DFT results

crystal & symmetry & case & functional & remark & magnetic moment per atom [μ_B/atom] & expt. \\
\hline
NiFe (112̄0) surface & R3̄m & 5.0 Å film & GGA-PBE & - & 1.77 & - \\
face-centered cubic cobalt (001) surface & - & 8.8 Å film & revPBE & - & 1.75 & - \\
CaMnSi (100) surface & P4/nmm & 5.9 Å film & RPBE & - & 0.73 & - \\
rutile VO2 & P42/mnm & - & rev-vdW-DF2 & - & 0.33 & - \\
PtNi3 & C2/m & - & r²SCAN & - & 0.71 & Ni0.75Pt0.25 (alloy): saturation moment per atom = 0.44 μB \\
PtNiCu₂ (010) surface & Cm & 6.6 Å film & BLYP & - & 0.13 & - \\
Fe2As & P4/nmm & (001) surface, 11.6 Å film & r²SCAN & - & 1.68 & - \\
Rh3Co4Ru5 & C2 & - & GGA-PBE & - & 0.39 & - \\
FeCo₆ (112̄0) surface & R3̄m & 3.7 Å film & GGA-PBEsol & - & 1.94 & - \\
MnP & - & (001) film, about 9 Å thick, with Sb for the outermost P & RPBE & - & 1.07 & - \\
CrMn₂O₆ & Cmce & - & PBE+D3(BJ) & - & 0.89 & - \\
CuTiCrS₄ & Imma & - & GGA-PBEsol & - & 0.41 & - \\
RhCo & R-3m & (10-11) surface, 6.7 Å film & r²SCAN & - & 1.37 & - \\
MnFeSe2 & P-4m2 & sheet, 2 layers & rev-vdW-DF2 & - & 0.60 & - \\
MnSb & - & (10-10) film, about 10 Å thick, with As for the outermost Sb & GGA-PBEsol & - & 1.53 & - \\
CaAgCoAs2 & I-4m2 & - & GGA-PBEsol & not the ground state & 0.19 & - \\
L12 MnPt₃ & Pm3̄m & - & GGA-PBEsol & - & 1.06 & saturation moment per atom = 1.03 μB (Cu3Au type, 77 K) \\
CoNiTi₂O₆ & R3 & - & PBEsol+U & not the ground state & 0.50 & - \\
Zr3VN4 & Cmmm & - & GGA-PBEsol & - & 0.12 & - \\
Ta₂VS₆ & - & 2D sheet & GGA-PBE & - & 0.16 & - \\
Co₄SiGe (010) surface & P2₁/m & 7.4 Å film & DFT-LDA & - & 0.48 & - \\
nickel (110) surface & Fm3̄m & 11.0 Å film & GGA-PBEsol & - & 0.64 & - \\
tantalum diboride & - & (112̄0) surface slab, about 9 Å thick, with Mn for the outermost Ta & PW91 & - & 0.27 & - \\
NaCl-type holmium bismuthide (001) surface & - & 6.3 Å film & r²SCAN & doubtful: the cells may be in different spin or electronic states, so their differences needn't come from the stated change & 1.88 & - \\